Calculated properties

## rhombohedral La2CoNiSe6 (R-3, rhombohedral), +3% shear strain between [1-100] and [0001]
SevenNet-l3i5 (machine-learned potential) results
ΔE vs. the undeformed cell: 0.835 meV per atom
tangential stress: 0.421 GPa